Computed values

Crystal  Symmetry  Functional  Superconducting transition temperature from isotropic Eliashberg theory [K]
Zr3GeN  Cmcm  isotropic Eliashberg theory in r2SCAN  0.2
Ho$_{2}$Rh$_{3}$Sn$_{5}$  Cmc2$_{1}$  isotropic Eliashberg theory in r2SCAN  0.1